First-principles data

Within DFT (r2SCAN), K<sub>6</sub>ZnS<sub>4</sub> (potassium zinc sulfide) (P6<sub>3</sub>mc, #186) (uniaxially strained by +0.75% along [11-20]) is found to have an electron effective mass of 0.41 electron masses.

Sr<sub>3</sub>Nb<sub>2</sub>O<sub>8</sub> (strontium niobium oxide) (R-3m, #166) was studied in DFT (PBEsol) (remark: without LO-TO splitting), where its highest zone-center phonon equals 871 cm⁻¹.